When Hf2ZrSnSe4S4 (C2/m) is calculated with rev-vdW-DF2 (remark: doubtful: it includes the strain energy of another functional's geometry), the energy of mixing ΔE_mix (reference states: Hf₂ZrSnSe₈ and Hf₂ZrSnS₈, both in space group C2/m) is 9.147 meV per atom.